First-principles data

## α-cristobalite SiO2(101) with 4.9 single silanols per nm², band of the umbrella of CH3 bonded to Al (2 modes per cell) at the reacting site after the step O-SiMe3* + AlMe3 → O-AlMe2* + SiMe4 (earlier: SiMe3(NMe2) binds at O-H and loses NMe2 as HNMe2), 1.6 nm² cell
r2SCAN+rVV10 results
remark: such values missed their lab check in r2SCAN+rVV10; the product may have lower forms
intensity-weighted ⟨ν̃_harm⟩: 1210 cm⁻¹
harmonic wavenumber after deuteration (H → D): 953 cm⁻¹